DFT results

* Mg₂Ni₃Sn (P6₃/mmc): r²SCAN abs. cross section per particle volume (small sphere in water, 400–700 nm) 19 μm²/μm³, abs. cross section per particle volume (small sphere in water, 700–1350 nm) 5.3 μm²/μm³
* BaTi₂As₂ (I4/mmm): r²SCAN abs. cross section per particle volume (small sphere in water, 400–700 nm) 14 μm²/μm³, abs. cross section per particle volume (small sphere in water, 700–1350 nm) 11 μm²/μm³
* BiInO₄ (Cmmm): r²SCAN abs. cross section per particle volume (small sphere in water, 400–700 nm) 7.6 μm²/μm³, abs. cross section per particle volume (small sphere in water, 700–1350 nm) 2.7 μm²/μm³
* DyNi₂B₂C (I4/mmm): r²SCAN abs. cross section per particle volume (small sphere in water, 400–700 nm) 17 μm²/μm³, abs. cross section per particle volume (small sphere in water, 700–1350 nm) 7.0 μm²/μm³
* WMoSn (I4/mmm): r²SCAN abs. cross section per particle volume (small sphere in water, 400–700 nm) 6.6 μm²/μm³, abs. cross section per particle volume (small sphere in water, 700–1350 nm) 1.8 μm²/μm³
* Mg₁₄NiZn (P-6m2): r²SCAN abs. cross section per particle volume (small sphere in water, 400–700 nm) 5.8 μm²/μm³, abs. cross section per particle volume (small sphere in water, 700–1350 nm) 1.8 μm²/μm³
* BaAu₄Ge₁₂ (Im-3): r²SCAN abs. cross section per particle volume (small sphere in water, 400–700 nm) 10 μm²/μm³, abs. cross section per particle volume (small sphere in water, 700–1350 nm) 3.4 μm²/μm³
* Ta₄Mn₃Ru (Pmmm): r²SCAN abs. cross section per particle volume (small sphere in water, 400–700 nm) 6.9 μm²/μm³, abs. cross section per particle volume (small sphere in water, 700–1350 nm) 3.0 μm²/μm³
* Mg₄PdSb (C2/c): r²SCAN abs. cross section per particle volume (small sphere in water, 400–700 nm) 15 μm²/μm³, abs. cross section per particle volume (small sphere in water, 700–1350 nm) 4.0 μm²/μm³
* Zr3Rh2IrZn3 (P-62m): r²SCAN abs. cross section per particle volume (small sphere in water, 400–700 nm) 13 μm²/μm³, abs. cross section per particle volume (small sphere in water, 700–1350 nm) 5.6 μm²/μm³
* Pd₅Cu₄Al (P4/mmm): r²SCAN abs. cross section per particle volume (small sphere in water, 400–700 nm) 21 μm²/μm³, abs. cross section per particle volume (small sphere in water, 700–1350 nm) 4.2 μm²/μm³
* CeSi₂ (I4₁/amd): r²SCAN abs. cross section per particle volume (small sphere in water, 400–700 nm) 15 μm²/μm³, abs. cross section per particle volume (small sphere in water, 700–1350 nm) 5.5 μm²/μm³
* Ca₂MgN (R-3m): r²SCAN abs. cross section per particle volume (small sphere in water, 400–700 nm) 46 μm²/μm³, abs. cross section per particle volume (small sphere in water, 700–1350 nm) 4.0 μm²/μm³
* Y₃Pt₂Sn₃ (Cmcm): r²SCAN abs. cross section per particle volume (small sphere in water, 400–700 nm) 15 μm²/μm³, abs. cross section per particle volume (small sphere in water, 700–1350 nm) 5.8 μm²/μm³
* SrPtBi (Pnma): r2SCAN+rVV10 abs. cross section per particle volume (small sphere in water, 400–700 nm) 15 μm²/μm³, abs. cross section per particle volume (small sphere in water, 700–1350 nm) 5.9 μm²/μm³
* LaPtZn₂ (Cmcm): r²SCAN abs. cross section per particle volume (small sphere in water, 400–700 nm) 16 μm²/μm³, abs. cross section per particle volume (small sphere in water, 700–1350 nm) 6.3 μm²/μm³